Computed values

NbAl$_{3}$ in I4/mmm, #139, V_Nb–N complex, nearest neighbors of N: 5 Al by DFT-r2SCAN → lowest of the three local vibrational mode energies of N (host atoms fixed) 31 meV, second-lowest of the three local vibrational mode energies of N (host atoms fixed) 69 meV, energy of the highest of the three local vibrational modes of N in a frozen host lattice 69 meV